First-principles data

We ran DFT (PBEsol) on Au₄Ag₂Bi₃ [C2/m] and found that its formation energy is 0.06 eV/atom.
We ran rVV10 on Mg₄S₂I₃Br [Cm] and found that its formation energy is -1.49 eV/atom.
When Zr₂AuIn₃ [R3̄m] is calculated with hybrid DFT (HSE06), the formation energy is -0.30 eV/atom.
We ran DFT (PBEsol) on Sc₃Ni [Cmcm] and found that its formation energy is -0.25 eV/atom.
We ran r²SCAN+D3(BJ) on LuScH₂Br₄ [P6̄2m] and found that its formation energy is -1.74 eV/atom.
As measured, Zn2P2O7 (C2/c) has a formation enthalpy of -600 kcal/mol (single crystal, 298.15 K). We ran DFT (r2SCAN) on dizinc pyrophosphate (Zn₂P₂O₇) [P2₁/c] and found that its formation energy is -2.23 eV/atom.
We ran PET-OMAD-S (machine-learned potential) on Rh₃Zn₂Sb [P3̄m1] and found that its formation energy is -0.45 eV/atom.
When BeCu2SiTe4 [I-42m] is calculated with hybrid DFT (HSE06) (remark: doubtful: it includes the strain energy of another functional's geometry), the formation energy is -0.25 eV/atom.
We ran PET-OMat-S (machine-learned potential) on Mn2MoN [R-3m] (remark: not the ground state) and found that its formation energy is -0.10 eV/atom.
We ran vdW-DF-C09 on Ru4Al5Ge [Cmmm] (remark: doubtful: it includes the strain energy of another functional's geometry) and found that its formation energy is -0.54 eV/atom.
We ran SCAN on CdHfPd₂ [Fm3̄m] and found that its formation energy is -0.65 eV/atom.
When CaInCuS3 [Cmcm] is calculated with BEEF-vdW, the formation energy is -0.97 eV/atom.